Cd1 Mg1 S6 Zn4 (P3m1, trigonal), neutral vacancy on the sulfur sublattice (V_S) (site 4 of 6), 36-atom cell, from the pure elements by PET-MAD-S 1.6+D3(BJ) (machine-learned potential) => E_form 4.52 eV
Sc4PdGa3 (Pmm2), neutral Sc-on-Ga antisite (site 2 of 3), 32-atom cell by HSE03 => DOS near EF (about ±0.4 eV) 0.647 states/eV per atom
MgTi4O8 (I-4m2), neutral O vacancy (3-fold site), 26-atom cell, from the pure elements by DFT (PBEsol) => E_form 5.80 eV
In3 La5 O1 (Fmmm, orthorhombic), zinc on the indium site (Zn_In) (9-fold site), 1 in 12 by r2SCAN+rVV10 => ΔE_sub 0.93 eV
β-strontium orthosilicate (P21/c, monoclinic), nickel on the silicon site (Ni_Si), 1 in 4 by DFT (PBEsol) => ΔE_sub 8.66 eV
ordered Ga0.8Al0.2As (I-4m2, tetragonal), neutral vacancy on the arsenic sublattice (V_As) (site 1 of 3), 50-atom cell, from the pure elements by DFT (PBEsol) (remark: doubtful) => E_form 3.52 eV
Al1 In1 Se3, arsenic on the selenium site (As_Se) (next to 3 Al) in a sheet, 8.33% As by SCAN (remark: doubtful: the moment doesn't fit the electron count, so bands are partly filled on this k-mesh) => total spin moment ms of the cell 0.793 Bohr magnetons, largest local magnetic moment (spin contribution) 0.099 Bohr magnetons
Cr4 V5 Zn1 (P4/mmm, tetragonal) by MACE-MPA-0 (machine-learned potential) => isotropic shear modulus μ (Hill approximation) 74.41 GPa, modulus of elasticity (Hill average) 198.6 GPa, C11 359.9 GPa, C12 128.2 GPa, C13 135.2 GPa, C33 289.6 GPa
Li2 Mg1 O4 Ru1 (P2/m, monoclinic), neutral interstitial lithium (Li_i), 32-atom cell, from the pure elements by r2SCAN meta-GGA => E_form -0.66 eV
SrPb2Te3 (P-3m1), (11-20) surface, 6.9 Å film by HLE16 => electron affinity (EA) 4.18 eV
Ti6MoW3Rh2 (I4mm) by DFT (PBEsol) => enthalpy of formation -0.31 eV/atom
As5 Ga4 In2 P1 (Cm, monoclinic), tin on the indium site (Sn_In) (next to 2 As and 2 P), 1 in 6 by r2SCAN meta-GGA => unit-cell edge length a 13.56 Å, lattice parameter b 4.085 Å, lattice parameter c 11.64 Å, ⟨d⟩ from the doped site to its 4 NNs 2.633 Å, volume change per atom 0.965 %